Simulation summary

DFT-HSE06 gives the boron vacancy paired with a silicon-for-boron substitution in c-boron nitride (charge -1, spin 1/2, about Cs symmetry, nucleus: N with 4 B at 1.56 to 1.58 Å, 2.43 Å from the atom with the most spin, mean of 2 alike) a ¹⁴N HFC principal value A_ii (lowest in magnitude) of 5.92 MHz, an intermediate-magnitude principal value of the ¹⁴N hyperfine tensor of 6.00 MHz, a ¹⁴N HFC tensor principal value of greatest magnitude of 14.1 MHz and a core-polarization correction to the ¹⁴N Fermi-contact hyperfine coupling of -2.44 MHz.